Computed values

When cubic perovskite BaNbO₃ is calculated with r2SCAN, for the best-conducting or the mean polarisation, the energy of the lowest plasmon for the best-conducting or the mean polarisation is 2.12 eV.
We ran r2SCAN, for the best-conducting or the mean polarisation on Cu₂HfIn (Fm3̄m, cubic) (remark: above a zero of ε1 at 1.14 eV that is too damped to count) and found that its energy of the lowest plasmon for the best-conducting or the mean polarisation is 13.84 eV.
We ran r2SCAN, for the best-conducting or the mean polarisation on Sc₄As₃S (Cmmm, orthorhombic) (remark: above a zero of ε1 at 0.99 eV that is too damped to count) and found that its energy of the lowest plasmon for the best-conducting or the mean polarisation is 17.97 eV.
We ran r2SCAN+rVV10, for the best-conducting or the mean polarisation on IrGa₂ (Cmcm, orthorhombic) (remark: above a zero of ε1 at 1.96 eV that is too damped to count) and found that its energy of the lowest plasmon for the best-conducting or the mean polarisation is 18.01 eV.
We ran r2SCAN, for the best-conducting or the mean polarisation on Ca7Bi3O2 (Cmmm) (remark: above a zero of ε1 at 1.22 eV that is too damped to count) and found that its energy of the lowest plasmon for the best-conducting or the mean polarisation is 9.01 eV.
We ran r2SCAN, for the best-conducting or the mean polarisation on HgCd₂ (I4/mmm, tetragonal) and found that its energy of the lowest plasmon for the best-conducting or the mean polarisation is 7.38 eV.
When CuZn₇ (Fm3̄m, cubic) is calculated with r2SCAN, for the best-conducting or the mean polarisation, the energy of the lowest plasmon for the best-conducting or the mean polarisation is 12.07 eV.
When ScTa₅C₅ (C2/m, monoclinic) is calculated with r2SCAN, for the best-conducting or the mean polarisation (remark: above a zero of ε1 at 1.23 eV that is too damped to count), the energy of the lowest plasmon for the best-conducting or the mean polarisation is 22.89 eV.
When Y₂GeO₂ (I4/mmm, tetragonal) is calculated with r2SCAN+rVV10, for the best-conducting or the mean polarisation, the energy of the lowest plasmon for the best-conducting or the mean polarisation is 2.45 eV.
We ran r2SCAN+rVV10, for the best-conducting or the mean polarisation on Ti₂AlGe₃ (Amm2, orthorhombic) (remark: above a zero of ε1 at 0.81 eV that is too damped to count) and found that its energy of the lowest plasmon for the best-conducting or the mean polarisation is 18.21 eV.
When Ir2SnSi (Pmmn) is calculated with r2SCAN, for the best-conducting or the mean polarisation (remark: above a zero of ε1 at 1.05 eV that is too damped to count), the energy of the lowest plasmon for the best-conducting or the mean polarisation is 20.85 eV.
We ran r2SCAN, for the best-conducting or the mean polarisation on IrCu₃ (Pnma, orthorhombic) (remark: above a zero of ε1 at 5.87 eV that is too damped to count) and found that its energy of the lowest plasmon for the best-conducting or the mean polarisation is 16.35 eV.
We ran r2SCAN, for the best-conducting or the mean polarisation on La₃SnTe₂ (C2/c, monoclinic) and found that its energy of the lowest plasmon for the best-conducting or the mean polarisation is 0.87 eV.
We ran r2SCAN, for the best-conducting or the mean polarisation on HoRh₃Si₇ (R3̄c, rhombohedral) (remark: above a zero of ε1 at 0.31 eV that is too damped to count) and found that its energy of the lowest plasmon for the best-conducting or the mean polarisation is 19.76 eV.
When Ti2NbBi (P42/mmc) is calculated with r2SCAN+rVV10, for the best-conducting or the mean polarisation (remark: above a zero of ε1 at 1.17 eV that is too damped to count), the energy of the lowest plasmon for the best-conducting or the mean polarisation is 18.37 eV.
When In₂Ta₃S₆ (R32, rhombohedral) is calculated with r2SCAN, for the best-conducting or the mean polarisation (remark: above a zero of ε1 at 0.74 eV that is too damped to count), the energy of the lowest plasmon for the best-conducting or the mean polarisation is 19.95 eV.
When TbFeB (Pnma, orthorhombic) (wavelength: 633, thickness: 10) is calculated with r2SCAN, for the best-conducting or the mean polarisation (remark: above a zero of ε1 at 1.44 eV that is too damped to count), the energy of the lowest plasmon for the best-conducting or the mean polarisation is 15.25 eV.
We ran r2SCAN, for the best-conducting or the mean polarisation on NaCl-type DyBi (remark: above a zero of ε1 at 0.55 eV that is too damped to count) and found that its energy of the lowest plasmon for the best-conducting or the mean polarisation is 12.91 eV.
When DyNi₂In (Pmma, orthorhombic) is calculated with r2SCAN+rVV10, for the best-conducting or the mean polarisation (remark: above a zero of ε1 at 7.07 eV that is too damped to count), the energy of the lowest plasmon for the best-conducting or the mean polarisation is 12.88 eV.
We ran r2SCAN+rVV10, for the best-conducting or the mean polarisation on Ru₅Rh₄ (I4/mmm, tetragonal) and found that its energy of the lowest plasmon for the best-conducting or the mean polarisation is 9.85 eV.
We ran r2SCAN, for the best-conducting or the mean polarisation on 211 MAX phase Nb₂AlC (remark: above a zero of ε1 at 1.44 eV that is too damped to count) and found that its energy of the lowest plasmon for the best-conducting or the mean polarisation is 19.11 eV.
We ran r2SCAN, for the best-conducting or the mean polarisation on Hf4MoN4 (I4/m) (remark: above a zero of ε1 at 0.39 eV that is too damped to count) and found that its energy of the lowest plasmon for the best-conducting or the mean polarisation is 19.68 eV.
We ran r2SCAN+rVV10, for the best-conducting or the mean polarisation on Ba₂Ni₂Zn (R3̄m, rhombohedral) and found that its energy of the lowest plasmon for the best-conducting or the mean polarisation is 6.15 eV.
When Zr₂Te₃ (C2/m, monoclinic) is calculated with r2SCAN, for the best-conducting or the mean polarisation (remark: above a zero of ε1 at 1.51 eV that is too damped to count), the energy of the lowest plasmon for the best-conducting or the mean polarisation is 17.14 eV.